First-principles data

Within HSE06, the (10-11) surface of AlP3 (R-3m) (thickness t = 10.2 Å) is found to have an ionization potential of 5.02 eV.
The (11-20) surface of trimagnesium dinitride (R-3c) (thickness t = 5.4 Å) was studied in r2SCAN+D3(BJ), where its ionization potential equals 2.86 eV.
Within r2SCAN+rVV10, the (101) surface of Cu2CoBr4 (I-42m) (4.9 Å film) is found to have an ionization potential of 5.64 eV.
The (110) surface of NaCl-type barium polonide (thickness t = 5.0 Å) was studied in sX-LDA, where its ionization potential equals 4.72 eV.
The (11-20) surface of ordered CdS0.4Se0.6 (R3m) (thickness t = 8.5 Å) was studied in HISS, where its ionization potential equals 6.70 eV.
Within MS-PBEl, the (11-20) surface of ordered In0.25Al0.75As0.5Sb0.5 (R3m) (thickness t = 10.6 Å) is found to have an ionization potential of 5.01 eV.
Within LDA, the (11-20) surface of ZnLi4N2 (R-3m) (thickness t = 7.2 Å) is found to have an ionization potential of 4.09 eV.
The (110) surface of VTiO4 (I4_1md) (thickness t = 11.4 Å) was studied in r2SCAN+D3(BJ), where its ionization potential equals 5.84 eV.
The (010) surface of NaBH3 (P-1) (thickness t = 12.7 Å) was studied in TM, where its ionization potential equals 4.81 eV.
Within PBEsol+U, the (110) surface of TiGeO4 (C2/m) (thickness t = 7.0 Å) is found to have an ionization potential of 7.41 eV.
The (11-20) surface of B3P2As (P3m1) (thickness t = 8.1 Å) was studied in SCAN+rVV10, where its ionization potential equals 5.78 eV.
Within r2SCAN, the (11-20) surface of Zn2BeSe2Te (P3m1) (thickness t = 4.0 Å) is found to have an ionization potential of 6.04 eV.
Within PBEsol, a slab model of the (100) surface of AlGaBaTe4 (~8 Å thick, indexed on the ordered crystal's axes, outermost Te replaced by Se) is found to have an ionization potential of 5.51 eV.
The (100) surface of beta-NaFeO2-type lithium indium disulfide (thickness t = 13.8 Å) was studied in HSE06, where its ionization potential equals 6.61 eV.
A sheet of Sc2BiSbTe6 (Cm) (1 layer) was studied in TASK (remark: doubtful), where its ionization potential equals 5.37 eV.
The (110) surface of ordered Mg0.5Zn0.5S (I-42d) (thickness t = 3.9 Å) was studied in BLYP, where its ionization potential equals 6.06 eV.